Simulation summary

| Compound | Space group | Case | Functional | Remark | Result |
|---|---|---|---|---|---|
| gaseous CoHCl | - | name: chlorohydridocobalt | binary-encounter-Bethe (BEB) theory on G0W0 levels//ωB97X-D3(BJ) | not checked against measurements | total electron-impact ionization cross section at 100 eV 7.15 Å²; total electron-impact ionization cross section at 200 eV 6.01 Å²; total electron-impact ionization cross section at 500 eV 3.80 Å²; total electron-impact ionization cross section at 1000 eV 2.40 Å² |
| wurtzite BeO | P63mc | B on Be's site next to B on Be's site, charge -1, C1 symmetry, atom: the defect's B with the longer distance to its nearest O, with 2 O and 1 B as neighbours | r²SCAN | - | single-atom (Einstein) wavenumber (stiffest axis, with all other atoms held) 987 cm-1; single-atom (Einstein) wavenumber (middle axis, with all other atoms held) 740 cm-1; single-atom (Einstein) wavenumber (softest axis, with all other atoms held) 547 cm-1 |
| H-passivated Ge(111), one H per top Ge, with 0.8 nm⁻² O added by adsorption | - | reaction 1/2 O2(g) → O(surface), lateral cell area of 1.25 nm² | RPBE//r2SCAN+rVV10 | r2SCAN+rVV10 missed its lab check on metals | mean reaction energy (from zero up to this coverage) -2.27 eV |
| monoclinic hafnium dioxide | No. 14 | tungsten–vacancy defect pair (W_{Hf}–V_{O}), O sublattice position coordinated by 3 Hf atoms, mean separation 2.08 Å, total spin magnetization 2 μB (charge state 0), 3 μB (charge state -1), metastable state of the 0 defect | HSE06 | the host also self-traps holes; such energies were too low in their lab check | vertical emission energy if radiative (hole capture at charge -1) 3.31 eV; vertical photoionization energy (hole release from charge 0) 5.35 eV |
| RhAl(110)/wz-AlN(0001)/RhAl(110) stack in short circuit | - | 8 cation planes thick, CsCl-type RhAl strained to fit the film, abrupt single-domain model, polarized from bottom to top, with one N vacancy in the outermost layer at the top interface, one per 83 Å², neutral cell | LDA on r2SCAN+rVV10 geometries | not checked against measurements; the electrode is strained by up to 6.4% | vacancy formation energy (relative to N2 at 0 K, uncorrected) 3.55 eV |
| amorphous In-Ga-Zn oxide (In:Ga:Zn = 2:3:1) | - | O atom (neighbours Ga at 1.81 Å (which has 4 O), Ga at 1.86 Å (4 O); 3.0 Å from the defect) at interstitial H (charge -1; as H on metal; nearest metals In at 1.8 Å, Zn at 1.9 Å, Ga at 2.3 Å, In at 2.6 Å and In at 3.5 Å) | LAK on r2SCAN geometries | such values missed their lab check; a learned potential made the glass; usually not the lowest form at this charge; includes a lasting rearrangement of the glass | quadrupole coupling C_Q of ¹⁷O -4.04 MHz; field-gradient asymmetry η 0.83 |
| β-Si3N4(0001), bare and reconstructed | - | one impact of a neutral 50 eV Ar atom, incident at 75° from the normal, on a line that passes 0.98 Å from N at the top and 1.38 Å from Si 0.6 Å below the top, slab at 0 K, at the moment of the greatest force on the projectile | r2SCAN molecular dynamics | one trajectory, not a mean | force on the projectile 19.2 eV/Å; distance from the projectile to the nearest N atom 1.63 Å; depth of the projectile (below the host's highest atom, negative above it) -1.32 Å; kinetic energy of the projectile 38.24 eV |
| reaction Ru(EtCp)(dmpd)* → Ru(cyclo[C(CH2CH3)CCHCHCH])(dmpd)* + H* on Ru(10-15) precovered with 1.2 (EtCp) per nm² | - | 1.69 nm² cell, dmpd: 2,4-dimethylpentadienyl | harmonic transition-state theory on rev-vdW-DF2 | this method missed its lab check on clean surfaces' barriers; may be too fast, as any rise to the separated fragments isn't counted | log10 of the forward rate constant in s⁻¹ (200 °C) 2.7; log10 of the forward rate constant in s⁻¹ (300 °C) 4.4; log10 of the forward rate constant in s⁻¹ (400 °C) 5.6; log10 of the reaction probability per collision from the gas (300 °C, if the layer doesn't block it) 0.0 |
| hafnon (hafnium(IV) silicate) | - | aluminum–titanium defect pair (Al_{Si}–Ti_{Hf}), charge +1, spin 1, about C1 symmetry, nucleus: Si with 4 O at 1.60 to 1.65 Å, 3.47 Å from the atom with the most spin | r2SCAN on HSE06 geometries | - | net spin on the atom (in its Voronoi cell) -0.004 electrons |
| Q³ α-cristobalite SiO2(101) surface (4.9 SiOH nm⁻²) | - | band of the Si-O stretch of OH bonded to Si (mixed with the bend of OH bonded to Ge; motion of the slab's own bonds; 4 modes per cell) at the reacting site before the step Ge-O-H* + Hf(NMe2)4 → Ge-O-Hf(NMe2)3* + HNMe2 (earlier: GeCl4 binds at O-H and loses Cl as HCl, then H2O replaces the grafted group's Cl with OH, releasing HCl (three times)), lateral cell size 1.6 nm² | GGA-PBEsol | such values missed their lab check in r2SCAN+rVV10 | harmonic wavenumber (intensity-weighted mean) 912 cm-1 |
| diamond (Fd-3m) with Si on 0.781% of the C sites (1.4×10²¹ cm⁻³) | - | periodic array of neutral dopants, at the undoped r2SCAN lattice, no spin-orbit coupling | TASK on r2SCAN geometries | the same calculation in HSE06 missed its lab check | theoretical change in the band gap on doping (between the host-like band edges) -0.085 eV |
| Mo (molybdenum) | No. 229 | complex of an interstitial C atom and a substitutional P_Mo defect, supercell of 108 sites, pair distance 3.54 Å, 2 shared host neighbours, C with 6 neighbouring Mo | RPBE on rescaled r2SCAN geometries | not checked against measurements; the interaction reaches far, so further shells and periodic images may matter | binding energy (positive if they attract) 0.107 eV |
| gaseous FeCpH(CO) | - | name: carbonyl(cyclopentadienyl)hydridoiron | G0W0@ωB97X-D3(BJ)//ωB97X-D3(BJ) | not checked against measurements | binding energy of occupied level 13 (counted from the highest, with levels of like energy grouped) 14.2 eV; binding energy of occupied level 14 (counted from the highest, with levels of like energy grouped) 14.2 eV; binding energy of occupied level 15 (counted from the highest, with levels of like energy grouped) 15.6 eV; binding energy of occupied level 16 (counted from the highest, with levels of like energy grouped) 15.7 eV; binding energy of occupied level 17 (counted from the highest, with levels of like energy grouped) 15.9 eV; binding energy of occupied level 18 (counted from the highest, with levels of like energy grouped) 17.9 eV |
| AlSb (F-43m) with Mg on 3.12% of the Al sites (5.4×10²⁰ cm⁻³) | - | periodic array of neutral dopants, at the undoped r2SCAN+rVV10 lattice, no spin-orbit coupling | LAK on r2SCAN geometries | the same calculation in HSE06 missed its lab check | optical effective mass of the holes 0.438 m_e; unscreened plasma energy 1.30 eV |
| TaN (tantalum(III) nitride) | No. 187 | S at a vacancy trap on the Ta sublattice, sulfur with 2 N in its first coordination shell | r²SCAN | - | vibrational energy ħω of S in the fixed host (lowest of three modes) 31 meV; vibrational energy ħω of S in the fixed host (middle of three modes) 32 meV; vibrational energy ħω of S in the fixed host (highest of three modes) 36 meV |
| V_P close to the coherent In0.5Ga0.5P/GaAs(001) heterointerface, In0.5Ga0.5P strained to GaAs | - | z = 6.3 Å into In0.5Ga0.5P, with z = 0 at interface 1, site surrounded by 2 Ga and 2 In nearest neighbours | HSE06 | one site in one model; this method missed its lab check; includes rebonding | mass-weighted displacement ΔQ between the charge states (+1/-1) 13.4 amu^½ Å |
| lone Cu adatom on biaxially stretched single-layer WS2 (1.5% tensile strain) | - | - | transition-state theory on PBEsol with r2SCAN+rVV10's prefactor | the same calculation in r2SCAN+rVV10 missed its lab check on barriers | rate per path of hopping in the easiest direction (25 °C) 4.8e+07 s⁻¹; rate per path of hopping in the easiest direction (100 °C) 4.8e+08 s⁻¹; rate per path of hopping in the easiest direction (250 °C) 6.5e+09 s⁻¹; rate per path of hopping in the easiest direction (400 °C) 2.8e+10 s⁻¹ |
| cleavage of the Ti–O bond by H3PO4 in water for the TiF3-OTi(OH)3 cluster model of TiO2 | - | 3 additional explicit water molecules, 1 M etchant, pathway in which the metal first binds the incoming group | ωB97M-V/SMD//B3LYP-D4 | this method missed its lab check; the metal has fewer neighbors than in many solids, so may react far more easily than its film; the metal may hold too few waters; ωB97M-V's barriers on metals are below measured ones; forms with a further bridge, which can be much lower, were left out | gas-phase electronic part of the Gibbs energy barrier at 25 °C -57.5 kJ/mol; continuum solvation part of the Gibbs energy barrier at 25 °C 106.4 kJ/mol; zero-point part of the Gibbs energy barrier at 25 °C -1.8 kJ/mol; thermal enthalpy part of the Gibbs energy barrier at 25 °C -3.4 kJ/mol; entropic (-TΔS) part of the Gibbs energy barrier at 25 °C 6.6 kJ/mol |
| hydroxylated α-Al2O3(0001), with 15.3 bridging OH per nm², then modified (OH replaced by Cl: 0.7 per nm²) | - | recoil ejection of Cl from the surface, Cl knocked outward at 0° to the surface normal, no atom higher, 1 Cl-Al bond to the substrate, 1.37 nm² supercell at 0 K | PBEsol on r2SCAN geometries | not checked against measurements | frozen-atom removal energy (to take neutral Cl far away with every atom frozen) 5.43 eV |
| reaction C6H6* → CHCHCHCHCHCH* on Ir(100) | - | - | rev-vdW-DF2 | this method missed its lab check | activation barrier from the adsorbed reactant 1.53 eV; energy of the transition state relative to the gas-phase reactant -1.58 eV |
| aqueous conversion of [Hf(C3H4O3)(H2O)6]²⁺ (dodecahedral, singlet, ligand bound by 1 alcohol O and 1 carboxyl O) to [Hf(C3H5O3)(OH)(H2O)4]²⁺ (pentagonal bipyramidal, singlet, ligand bound by 1 alcohol OH and 1 carboxyl O, protonated at coordinated alcohol O) | - | balanced by liquid water; ligand, in any protonation state: L-lactate | ωB97M-V/SMD//B3LYP-D4 with no outer waters | not checked against measurements | standard Gibbs energy change at 25 °C -4.7 kJ/mol |
| attack of aqueous F⁻, accompanied by NH4⁺, that breaks the Si–Si bond of the Si cluster model SiH(OH)2-SiH3 | - | extra explicit H2O: 3, etchant: 1 mol/L, preassociated, mechanism: associative | r2SCAN-D4/SMD//B3LYP-D4 | this method missed its lab check; the change with temperature is unreliable | log10 of the Eyring rate per bond in s⁻¹ (80 °C, 1 mol/L of preassociated etchant) 4.4 |
| amorphous InZnO_x (In/Zn = 1/3) | - | O atom (bonded to 4 Zn at 1.91 to 1.99 Å), quenched structure 7, no defects | r²SCAN | such values missed their lab check; a learned potential made the glass | quadrupole coupling C_Q of ¹⁷O 2.98 MHz; field-gradient asymmetry η 0.51 |
| rhodium interstitial in amorphous La2Si2O7 | - | +3 charge state, Fermi level at the middle of the gap, averaged over supercells using the most stable site in each | r²SCAN | not checked against measurements; a learned potential made the glass | solution energy (against bulk Rh) 3.66 eV; solution energy (against a free Rh atom) -1.75 eV |